LaScGeH [I4/mmm] / GGA-PBEsol / formation energy -0.78 eV per atom
MgSnSe2 [R-3m, No. 166] / r²SCAN+rVV10 / theoretical band gap 0.53 eV
InGa2Se3 [Cm, No. 8] / r²SCAN / hole mass in the lightest direction 0.19 mₑ / hole mass in the heaviest direction 2.43 mₑ / density-of-states mass of the holes 1.14 mₑ / holes' distance to the next band at their edge 1.13 eV / holes' least distance to the next band, among the states near their edge 1.03 eV / distance from the holes' edge to the other spin's 0.00 eV
LaZnGeI [P-3m1, No. 164] / r²SCAN, of the electrons alone, at long wavelengths / refractive index 3.251 / birefringence 0.961